Within r²SCAN+rVV10, triclinic Au2Sb2TeSe (P-1) is found to have a ρ of 8.98 g cm⁻³, an energy above the convex hull of competing phases of 10 meV atom⁻¹ and a cohesive energy per atom of 3.17 eV per atom.
Within HSEsol, orthorhombic TlMnIBr2 (Pnma) is found to have a ρ of 5.95 g cm⁻³ and an energy above the convex hull of competing phases of 16 meV atom⁻¹.
Within r²SCAN+rVV10, orthorhombic Cs4SeCl2 (Cmmm) is found to have a ρ of 3.35 g cm⁻³, an energy above the convex hull of competing phases of 119 meV atom⁻¹ and a cohesive energy per atom of 2.99 eV per atom.
MoC (I41md) was studied in r²SCAN, where its ρ equals 8.67 g cm⁻³, its energy above the convex hull of competing phases equals 22 meV atom⁻¹, its cohesive energy per atom equals 6.76 eV per atom and its density of states at the Fermi energy equals 0.14 per eV per atom. When MoC (hexagonal) is measured, the density is 9.06 g/cm³.
Within r²SCAN, half-Heusler TiNiSn (F-43m) is found to have a ρ of 7.27 g cm⁻³, an energy above the convex hull of competing phases of -144 meV atom⁻¹ and a cohesive energy per atom of 4.78 eV per atom. In experiments on TiNiSn (F-43m), the density is 7.14 g/cm³ (AgAsMg type, powder, X-ray density).
tetragonal SrCuSF (P4/nmm) was studied in r²SCAN, where its ρ equals 5.01 g cm⁻³, its energy above the convex hull of competing phases equals -17 meV atom⁻¹ and its cohesive energy per atom equals 4.69 eV per atom.
Within r²SCAN, trigonal KY2CuO4 (P-3m1) is found to have a ρ of 4.57 g cm⁻³, an energy above the convex hull of competing phases of 28 meV atom⁻¹ and a cohesive energy per atom of 5.84 eV per atom.
Within r²SCAN, chalcopyrite BeSiAs2 is found to have a ρ of 4.09 g cm⁻³, an energy above the convex hull of competing phases of -116 meV atom⁻¹ and a cohesive energy per atom of 3.84 eV per atom.
Within r²SCAN, monoclinic RbLiMg5Zn2Te8 (C2) is found to have a ρ of 3.43 g cm⁻³, an energy above the convex hull of competing phases of 90 meV atom⁻¹ and a cohesive energy per atom of 2.79 eV per atom.
La2Te3 (Pnma) was studied in r²SCAN+rVV10, where its ρ equals 6.42 g cm⁻³, its energy above the convex hull of competing phases equals -72 meV atom⁻¹ and its cohesive energy per atom equals 5.08 eV per atom. Measurements on La2Te3 (I-43d) find a cohesive energy of 4.76 eV per atom (heats of formation). Measurements on La2Te3 (Th3P4-defect structure, I-43d) find a density of 6.6 g/cm³.
monoclinic CsSbTe4 (P2_1/c) was studied in r²SCAN+rVV10, where its ρ equals 5.36 g cm⁻³, its energy above the convex hull of competing phases equals 53 meV atom⁻¹ and its cohesive energy per atom equals 2.65 eV per atom.
B1 LaTe was studied in r²SCAN, where its ρ equals 6.46 g cm⁻³, its energy above the convex hull of competing phases equals -105 meV atom⁻¹, its cohesive energy per atom equals 4.94 eV per atom and its density of states at the Fermi energy equals 0.71 per eV per atom. Experimentally, it has a density of 6.68 g/cm³ (cubic, theoretical density).